Simulation summary

MVS run on Gd2ScO2 (space group No. 139) finished: D(E) averaged from about 0.2 eV below to about 0.2 eV above E_F = 0.567 states/eV per atom, near-E_F spin polarization = 42.75 %, largest single-site spin moment (m_max) = 6.854 Bohr magnetons
DFT-LDA run on FeCoPt2 (space group No. 123), on the lattice of MoCoPt2 finished: D(E) averaged from about 0.2 eV below to about 0.2 eV above E_F = 0.820 states/eV per atom, ⟨v_F⟩ = 3.724 10⁵ m/s, near-E_F spin polarization = -44.34 %, largest single-site spin moment (m_max) = 2.920 Bohr magnetons
DFT-LDA run on AuCu3-type UAl3, +0.75% uniaxial strain along [001] (remark: not the ground state) finished: D(E) averaged from about 0.2 eV below to about 0.2 eV above E_F = 1.586 states/eV per atom, near-E_F spin polarization = 36.82 %, largest single-site spin moment (m_max) = 1.646 Bohr magnetons
rSCAN run on BaAuLiGe2 (space group No. 119) finished: D(E) averaged from about 0.2 eV below to about 0.2 eV above E_F = 0.402 states/eV per atom
LAK run on La6C2InSb (space group No. 225) finished: D(E) averaged from about 0.2 eV below to about 0.2 eV above E_F = 0.468 states/eV per atom
DFT (PBEsol) run on Ga3BP2Sb2 (space group No. 8), +3% shear strain between [100] and [010] finished: D(E) averaged from about 0.2 eV below to about 0.2 eV above E_F = 0.075 states/eV per atom, E(ε) − E(0) = 2.613 meV per atom, shear stress component = 1.262 GPa
DFT (PBEsol) run on CaFeIrGe2 (space group No. 119) finished: D(E) averaged from about 0.2 eV below to about 0.2 eV above E_F = 0.708 states/eV per atom, near-E_F spin polarization = -52.87 %, largest single-site spin moment (m_max) = 0.889 Bohr magnetons, MAE (positive for easy axis) = -0.178 meV per atom, magnetocrystalline anisotropy energy density (positive for an easy axis) = -1.685 MJ/m³, atomic orbital magnetic moment (most magnetic element) = -0.002 Bohr magnetons
DFT (PBEsol) run on CoAuInSb (space group No. 10) finished: D(E) averaged from about 0.2 eV below to about 0.2 eV above E_F = 0.533 states/eV per atom
SCAN run on Al4Ni3Ag (space group P-4m2) finished: D(E) averaged from about 0.2 eV below to about 0.2 eV above E_F = 0.331 states/eV per atom
LAK run on Mg5Zr3 (space group No. 139), -3% biaxial strain in the (001) plane finished: D(E) averaged from about 0.2 eV below to about 0.2 eV above E_F = 0.833 states/eV per atom
DFT-LDA run on TaRu3 (space group No. 139) finished: D(E) averaged from about 0.2 eV below to about 0.2 eV above E_F = 1.062 states/eV per atom, ⟨v_F⟩ = 4.285 10⁵ m/s
WC run on AuGaO2 (space group No. 194) finished: D(E) averaged from about 0.2 eV below to about 0.2 eV above E_F = 0.108 states/eV per atom